Simulation summary

Calculations on Ru on Al's site at the 1/2⟨110⟩ 60° dislocation in Al [Fm-3m] (Burgers vector 1/2⟨110⟩, line along ⟨110⟩, glide plane (111), one defect per 8.5 Å of line) with DFT-PBEsol yield a bulk value of the shortest Ru bond length of 2.75 Å and a net charge on the ruthenium atom from Löwdin population analysis, in the bulk of 0.21 e.

With DFT-r2SCAN, we obtain for a single interstitial Ru atom in a-GeSe2 (charge +3, mean over cells' lowest sites) (remark: this method missed its lab check; a learned potential made the glass; the guest binds to a flaw of the glass in some cells; charge or spin leaves the guest in some cells) a shortest Ru–X distance (X = any atom) of 2.38 Å.

With DFT-r2SCAN, we obtain for an isolated Ru atom dissolved in a-SiOₓ of composition x = 1.5 (charge +1, mean over cells' lowest sites) (remark: this method missed its lab check; the glass is a bond-switching model) a shortest Ru–X distance (X = any atom) of 2.17 Å.

With DFT-r2SCAN, we obtain for a single interstitial Ru atom in a-Al3O3N (charge -1, mean over cells' lowest sites) (remark: this method missed its lab check; a learned potential made the glass) a shortest Ru–X distance (X = any atom) of 2.08 Å.

With DFT-r2SCAN, we obtain for a single interstitial Ru atom in a-La2Si2O7 (charge +2, mean over cells' lowest sites) (remark: this method missed its lab check; a learned potential made the glass) a shortest Ru–X distance (X = any atom) of 1.90 Å.

Calculations on a single interstitial Ru atom in a-Nb2O5 (charge 0, mean over cells' lowest sites) with DFT-r2SCAN (remark: this method missed its lab check; a learned potential made the glass) yield a shortest Ru–X distance (X = any atom) of 2.02 Å.

Calculations on a single interstitial Ru atom in a-Ga2O3 (charge +1, mean over cells' lowest sites) with DFT-r2SCAN (remark: this method missed its lab check; a learned potential made the glass; an electronic state is unsure) yield a shortest Ru–X distance (X = any atom) of 1.96 Å.

Calculations on an extra Ru atom in hydrogenated amorphous silicon, with 10% H (charge +1, mean over cells' lowest sites) with DFT-r2SCAN (remark: this method missed its lab check; a learned potential made the glass; an electronic state is unsure; charge or spin leaves the guest in some cells) yield a shortest Ru–X distance (X = any atom) of 2.10 Å.

Calculations on an interstitial Ru atom in fluorinated silicate glass (SiOF) containing 7% F (charge +1, mean over cells' lowest sites) with DFT-r2SCAN (remark: this method missed its lab check; the glass is a bond-switching model) yield a shortest Ru–X distance (X = any atom) of 2.32 Å.

With DFT-r2SCAN, we obtain for a single interstitial Ru atom in a-Y2Si2O7 (charge +2, mean over cells' lowest sites) (remark: this method missed its lab check; a learned potential made the glass) a shortest Ru–X distance (X = any atom) of 1.98 Å.

With DFT-r2SCAN, we obtain for a single interstitial Ru atom in a-TiO2 (charge 0, mean over cells' lowest sites) (remark: this method missed its lab check; a learned potential made the glass) a shortest Ru–X distance (X = any atom) of 1.99 Å.

Calculations on a single interstitial Ru atom in a-Si4O5N2 (charge +1, mean over cells' lowest sites) with DFT-r2SCAN (remark: this method missed its lab check; a learned potential made the glass) yield a shortest Ru–X distance (X = any atom) of 2.02 Å.